DFT results

formula; case; functional; remark; result
4H-SiC; Al_C, 4H, Al_C(h), off-center and interstitial-plus-vacancy-like, charge +4, 1 unpaired electron, free-carrier scattering not included, direction-averaged value; r2SCAN + T-matrix and Boltzmann transport; "this method missed its lab check on dopants that give free carriers; the defect's scattering is probably a little low; leaves out scattering by the defect's spin or reorientation; rough, as its electronic state depends on the k-points"; "threshold defect concentration (lowering the lattice thermal conductivity at 300 K by 10%) 1.5e+18 cm⁻³; threshold defect concentration (lowering the lattice thermal conductivity at 300 K by 50%) 2.6e+19 cm⁻³"
interstitial H in amorphous In-Ga-Sn oxide (In:Ga:Sn = 4:1:1); -; r²SCAN; "a learned potential made the glass; not checked against measurements; leaves out levels buried in the valence band; some of its traps are shallow in r2SCAN, and may ionise in a larger cell"; standard deviation over sites of the filled Kohn-Sham defect level (charge -1, as a hydroxyl beside two trapped electrons) 0.39 eV